Calculated properties

At the WC level, Pb4SbAsBr2 in I-4m2 ((001) in-plane biaxial strain of +3%) shows an energy relative to the unstrained cell of 18.10 meV/atom and a mean in-plane stress, positive in tension of 2.807 GPa.
At the PET-OMat-S (machine-learned potential) level, perovskite lutetium nickelate in Pnma (shear strain of +4.5% between the [010] and [100] directions) shows an energy relative to the unstrained cell of 6.421 meV/atom and a shear stress of 4.315 GPa.